First-principles data

compound	case	functional	remark	result
reaction Ir(CH2CHCHCH2)(Cp)* → Ir(CH2CHCHCH2)* + (Cp)* on Ir(111) precovered with 5.6 CO per nm²	lateral cell area: 1.61 nm²	harmonic transition-state theory on r²SCAN+rVV10//rev-vdW-DF2	the same calculation in rev-vdW-DF2 missed its lab check on clean surfaces' barriers; the saddle is mainly another motion than the bond's breaking; may be too fast, as any rise to the separated fragments isn't counted	lg(k_fwd/s⁻¹) at 200 °C 4.3; lg(k_fwd/s⁻¹) at 300 °C 5.5; lg(k_fwd/s⁻¹) at 400 °C 6.4
unsupported (011) nanosheet comprising 12 cationic layers of orthorhombic Pca21-HfO2	bulk polarization along c, pristine surfaces	r²SCAN+rVV10	not checked against measurements; includes the effect of the field from its faces' net charge; it may have no barrier to the lower form; only metastable	energy relative to the most stable structure found for this film 70 meV per cation
reaction Sc(Me-amd)Cp2(g) + SiH3Cl(g) → ScSi(s) + 5/2 CpH(g) + 3/2 HCN(g) + 9/4 H2(g) + 1/4 N2(g) + HCl(g)	Me-amd: N,N'-dimethylacetamidinate	optB88-vdW//rev-vdW-DF2	this method missed its lab check, putting depositions too far uphill	reaction energy (electronic) 6.76 eV; ΔG at 200 °C with each gas at 1 bar 2.59 eV; ΔG at 300 °C with each gas at 1 bar 1.84 eV; ΔG at 400 °C with each gas at 1 bar 1.10 eV
the reaction CH3OH* → CH3* + OH* on Mo(110) precovered with 3.6 PF3 per nm²	1.12 nm² cell	rev-vdW-DF2	-	stretched C-O bond length in the TS geometry (bond breaking) 2.13 Å; imaginary frequency of the transition state (magnitude, rigid slab) 417 cm-1; Bader charge on the adsorbate in the transition state (net) -0.33 e; ZPE correction to E_a,fwd -0.17 eV
amorphous HfAl2O5 network	one Ar atom, at one cell's bottleneck, in a ring of 4 Al, 1 Hf and 5 O atoms, centred 1.84 Å from the nearest atom of the undisturbed glass, closest contact Ar to O 2.38 Å, at the transition state	r²SCAN+rVV10	a learned potential made the glass	Ar Bader charge -0.06 e; maximum host-atom displacement 0.62 Å; distortion energy of the glass matrix 1.70 eV
Si(100)-(2×1), with one OH and one H on each dimer, and every OH on the same side of the row	C atom (in a molecule with no bond to the surface; bonded to 2 H, N and C) of intact adsorbed BuNH2, coverage 0.85 per nm²	PBEsol ΔSCF on r²SCAN+rVV10 geometries	not checked against measurements; the surface is metastable, as it has a lower form	core-level C 1s binding-energy shift (relative to C bonded to 2 H, N and C in gaseous BuNH2) -0.89 eV
pristine (001) facet of C54-type TiSi2	S atom (bonded to Si and Ti of the surface) of reacted SO2 (split into 2 × O (on Si and Ti) and S (on Si and Ti)), areal coverage of 0.64 per square nanometer	PBEsol ΔSCF on r²SCAN+rVV10 geometries	its lab check passed, but had no case like this; the thin slab distorts; the surface is metastable, as it has a lower form; other products may be lower	S 2p3/2 core-level binding energy relative to E_F (calibrated against one experimental peak) 160.91 eV
Ag in hcp Ru at the symmetric tilt grain boundary with boundary plane (11-24) and rotation axis [1-100]	areal solute density 1/0.65 nm⁻²	RPBE	only its sign in r2SCAN was checked against measurements	change in Griffith work of interfacial separation per solute atom (Rice-Wang, negative if embrittling), solute at the energetically preferred site on either fracture surface -1.50 eV
(10-10) surface of AlN with one NH2 group bound to each outermost aluminum atom and one hydrogen atom to each outermost nitrogen atom	Zr atom (in C9H17N2Zr; bonded to 2 N and 5 C, and to 2 N of the surface) of the adsorbed product of the step N-H* + ZrCp(NMe2)3 → N-Zr(C5H5)(NMe2)2* + HNMe2, areal coverage of 1.08 per square nanometer	PBEsol ΔSCF on r²SCAN+rVV10 geometries	its lab check passed, but had no case like this; its calibration, in a metal, may not carry over; the product may have lower forms; less sure for a transition metal in a compound	Zr 3d5/2 binding energy (referenced to the vacuum level of the adsorbate-free surface, calibrated to one measured line) 184.06 eV
amorphous form of In2O3	O atom (bonded to 3 In; 2.71 Å from the defect) at an O vacancy holding one H (charge -1; as H on metal; the missing O was bonded to 4 In; nearest metals In at 1.9 Å, In at 2.2 Å, In at 2.4 Å, In at 2.4 Å and In at 3.4 Å)	r2SCAN meta-GGA	not checked against measurements; a learned potential made the glass; it may ionize in a larger cell; metals trap two of the electrons, and in HSE06 such forms are almost never as stable as charge +1; includes a lasting rearrangement of the glass; without the cell's charged background, about 0.2 eV higher per unit of positive charge; with the core hole its sign may differ	initial-state O 1s core-level shift (CLS) from the mean O binding energy in the defect-free film -0.40 eV; initial-state chemical shift of the O 1s XPS binding energy from the same atom's defect-free value 0.07 eV
Cu(hfac)(vtms) adsorbed on Al-terminated θ-CuAl2(001) precovered with 1.6 hfac per nm²	1.83 nm² cell, hfac: hexafluoroacetylacetonate, vtms: vinyltrimethylsilane, SiC5H12	r²SCAN+rVV10//rev-vdW-DF2	the same calculation in rev-vdW-DF2 missed its lab check on clean surfaces; the surface itself rearranges; the layer rearranges into a higher form than its reference, and a lower one may exist; it may split as it lands; it binds differently on the clean surface	E_ads − E_ads(clean surface), positive if weaker 0.65 eV
wurtzite ZnO co-doped with Na (16.7% of cation sites) and Y (16.7% of cation sites)	zero pressure, single Zn32Na8Y8O48 SQS realization, uniform (no nucleation or domain walls) switching through the layered hexagonal structure	HSE06 on r²SCAN+rVV10 geometries	not checked against measurements	ferroelectric switching energy barrier 51.7 meV per formula unit